First-principles data

| Compound | Symmetry | Method | Result |
|---|---|---|---|
| Pt2InBi | P-6m2 | r2SCAN | reflectivity at 450 nm 53 %; reflectivity at 550 nm 65 %; reflectivity at 633 nm 64 %; reflectivity at 650 nm 65 % |
| Sr2MnCrN4 | Pmmn | HSE06 | computed direct gap Eg^dir 1.67 eV |